DFT results

an O vacancy with added F near the interface of monoclinic HfO2(001) on amorphous SiO2, 2.0 Å into the amorphous SiO2 from interface 1 by r2SCAN (remark: one site in one model; not checked against measurements) → binding energy (positive if bound) relative to interstitial F 4.7 Å into the amorphous SiO2 (Fermi level at the VBM of monoclinic HfO2) 3.23 eV, binding energy (positive if bound) relative to interstitial F 4.7 Å into the amorphous SiO2 (Fermi level at mid-gap of monoclinic HfO2) 3.23 eV